DFT results

Ge–H bond cleavage in the germanium cluster model GeH(GeH3)2-H by HF2⁻ in aqueous solution, reactants plus 3 explicit H2O, etchant conc. 1 M, direct non-adduct route by ωB97M-V/SMD//B3LYP-D4 (remark: this method missed its lab check) => Gibbs free energy of association of the separated reactants into the reactant complex at 25 °C 27.7 kJ/mol, Gibbs energy of the activated complex minus that of the isolated reactants at 25 °C (Ge–F formation and Ge–H rupture with transfer of hydrogen) 133.4 kJ/mol, relative Gibbs energy of the post-reaction complex (25 °C, separated reactants as zero) 18.3 kJ/mol
transition state of the gas-phase protolysis MoCp(CO)2(NO) + HI → MoI(CO)2(NO) + CpH, reaction path with 2S+1 = 1 by ωB97X-D3(BJ) => imag. freq. (abs. value) 1026 cm^-1, sum of Hirshfeld charges on the atoms of the first reactant 0.36 e
Al/Sc-terminated Al3Sc(111) with adsorbed AlClI by rev-vdW-DF2 => q_ads (Bader) -0.57 e, Δφ on adsorption at 1.16 nm² per adsorbate 0.44 eV, highest unscaled harmonic adsorbate frequency ω_max 503 cm^-1
Zr2Si (space group I4/mcm, #140), stoichiometric composition by RPBE + transition-state theory with r2SCAN vibrations (remark: the same calculation in r2SCAN missed its lab check on diffusion in compounds; a lower path may exist) => activation energy for net-transport (non-tracer) diffusion of whole formula units along the c axis at 300 °C 5.07 eV, common logarithm of the c-axis net-transport diffusivity (not the tracer value) of whole formula units in cm²/s at 100 °C -68.6, common logarithm of the c-axis net-transport diffusivity (not the tracer value) of whole formula units in cm²/s at 300 °C -44.7, common logarithm of the c-axis net-transport diffusivity (not the tracer value) of whole formula units in cm²/s at 400 °C -38.0
(100) surface of β-ZrF4, reaction Zr(CH3CN)* + 4 F* → Zr vacancy + ZrF4(CH3CN)(g) at a top Zr atom (originally bonded to 6 F), 1.54 nm² supercell by rev-vdW-DF2//r2SCAN+rVV10 (remark: not checked against measurements) => desorption energy of the volatile etch product 3.22 eV
InP, selenium replacing phosphorus (Se_P), Δμ_i = 0 for all elements, relative to the elemental phases by DFT-HSE06 (remark: not checked against measurements) => defect formation energy at mid-gap -0.69 eV, stable charge state q at midgap E_F 1 e, defect formation energy at the valence band maximum (q = +1) -1.40 eV
Si(100)-(2×1), with one NH2 and one H on each dimer, and every NH2 on the same side of the row, band of the symmetric N-H stretch of NH2 bonded to Si (2 modes per cell) at the reacting site after the step N-H* + HfCl4 → N-HfCl3* + HCl, 1.2 nm² cell by DFT-PBEsol (remark: not checked against measurements; the product may have lower forms) => I_IR per cell (E ⊥ surface) 7.2 km/mol
Al2SiO5 (amorphous), reaction Al-O + HF → Al-F + H-O of one molecule with one Al-O bond, attack on Al bonded to 4 O, cleaving one typical 1.75 Å bond to O that links 3 Al, at 93° and 146° to that bond by r2SCAN+rVV10 (remark: this method missed its lab check on reaction energies; a learned potential made the glass; other bonds change too; the search is unsure in glasses with a metal) => Gibbs free energy of reaction at 25 °C with each gas at 1 bar -0.10 eV, Gibbs free energy of reaction at 400 °C with each gas at 1 bar 0.49 eV, Gibbs free energy of reaction at 900 °C with each gas at 1 bar 1.27 eV
bare Ge(100), with buckled dimers (p(2×2)), C atom (in C3H8N; bonded to 3 H and N) of the adsorbed product of the step Hf(NEtMe)4 → Hf(NEtMe)3* + NEtMe*, coverage 0.78 per nm² by r2SCAN ΔSCF on r2SCAN+rVV10 geometries (remark: its lab check passed, but had no case like this; the product may have lower forms) => C 1s core-electron binding energy (CEBE) from the adsorbate-free substrate's vacuum level on a scale anchored to one measured line 290.16 eV
gaseous MoClBr4, name: tetrabromochloromolybdenum by B2GP-PLYP-D3(BJ)//ωB97X-D3(BJ) (remark: not checked against measurements) => vertical ionization energy 8.47 eV, E(neutral) − E(anion) with both at the neutral equilibrium geometry 3.17 eV, adiabatic electron affinity 3.91 eV, vertical detachment energy of the anion 3.91 eV
tetragonal (P42/nmc) phase of ZrO2 doped with Ga on 6.25% of cation sites, with 1.56% of the O sites vacant for charge compensation, epitaxially strained to the (111) plane of the polar phase at -3% biaxial strain, in its own lowest-energy orientation, single Zr30Ga2O63 SQS by HSE06 on r2SCAN+rVV10 geometries (remark: not checked against measurements; the tetragonal cell is distorted, and is tetragonal only on average) => computed band gap E_g (counting any defect levels) 5.43 eV
amorphous 10:1:1 indium-gallium-zinc oxide, Ga atom (bonded to 4 O; 3.03 Å from the defect) at interstitial H (charge -1; as H on metal; nearest metals In at 1.9 Å, In at 2.0 Å, Ga at 2.8 Å, Ga at 3.0 Å and In at 3.1 Å) by LAK on r2SCAN geometries (remark: such values missed their lab check; a learned potential made the glass; usually not the lowest form at this charge) => NQCC C_Q for Ga-71 8.7 MHz
gas-phase reaction Zr(MeCp)2Me(OMe) → Zr(MeCp)2Me + OMe by PBE0-D3(BJ) => r(Zr-O), leaving ligand, reactant geometry 1.939 angstrom, summed Wiberg-Mayer bond order to the departing ligand 0.98, relaxed force constant of the breaking bond 307 N/m, net Bader charge on the leaving group in the reactant -0.65 e, electronic dissociation energy to frozen fragments 468 kJ/mol
gaseous Ni(CO)2(NCMe), name: (acetonitrile)dicarbonylnickel by PBE0-D3(BJ)//ωB97X-D3(BJ) (remark: not checked against measurements; the double hybrid and the other functionals disagree) => vertical ionization energy 6.88 eV, adiabatic ionization energy (AIE) 6.42 eV
excess Cu atom in non-crystalline LaAlO3, charge state +2, E_F at midgap, averaged over the lowest-energy site of each cell by DD-PBE0 on r2SCAN geometries (remark: not checked against measurements; a learned potential made the glass) => solution energy relative to a free Cu atom -1.91 eV
bare m-HfO2(-111) surface, surface Hf atom (bonded to 5 O, and to 2 F of the adsorbate; 1.3 Å below the adsorbate-free surface's top heavy atom) beside reacted ClF3 (split into ClF (on O) and 2 × F (on Hf)), coverage 0.76 × 10¹⁴ cm⁻² by r2SCAN+rVV10 (remark: other products may be lower) => minimum Hf–O bond length 2.00 angstrom, longest Hf–O bond length 2.23 angstrom, distance from Hf to the nearest F atom of the adsorbate 1.99 angstrom, length of the longest hafnium–fluorine bond to the adsorbed species 2.43 angstrom